Simulation summary

[r²SCAN+D3(BJ)+SOC] S (P32, trigonal), Pt_S defect (site 1 of 2), 1 in 27: substitution energy = 0.9 eV
[DFT-r2SCAN] Au2Cu13 (P-1, triclinic), Li_Au defect, 1 in 4: substitution energy = -0.2 eV
[r²SCAN+SOC] ordered Sc3In0.5Ga0.5 (P4/mmm, tetragonal), Li_Ga defect, 1 in 4: substitution energy = 2.2 eV
[DFT-PBEsol] orthorhombic LaTaO4, Sc_Ta defect, 1 in 4: substitution energy = 4.0 eV
[DFT-PBEsol] CsSiTe3 (Cc), Bi substituting for Si (site 1 of 2), 1 in 8: substitution energy = 0.9 eV
[BEEF-vdW] ordered Zr0.75Ti0.25S2, P_S defect (next to 1 Ti and 2 Zr) in a sheet, 1 in 24 (remark: doubtful: it includes the strain energy of another functional's geometry): substitution energy = 2.6 eV
[DFT-r2SCAN] Sn2Ge2Si3 (P1, triclinic), P_Si defect (site 5 of 6), 1 in 12 (remark: doubtful): substitution energy = 0.3 eV
[r²SCAN+rVV10] Mo3SnS7Te (P3m1, trigonal), Sc_Mo defect (site 1 of 3), 1 in 9: substitution energy = -1.1 eV
[DFT-HSE06] CaPt4Al6 (P-6m2), In substituting for Al (5-fold site), 1 in 18: substitution energy = 1.1 eV
[DFT-HSE06] Mg2RuPt9 (P4/mmm, tetragonal), Ag_Pt defect (site 3 of 4), 1 in 18 (remark: doubtful: it includes the strain energy of another functional's geometry): substitution energy = 0.7 eV
[r²SCAN+SOC] FeSi (Pm-3m), Bi substituting for Si, 1 in 16: substitution energy = 6.7 eV
[BEEF-vdW] Cu2Cr3TaS8 (R-3m, rhombohedral), Ni_Cr defect, 1 in 6 (remark: not the ground state; doubtful: it includes the strain energy of another functional's geometry): substitution energy = 1.7 eV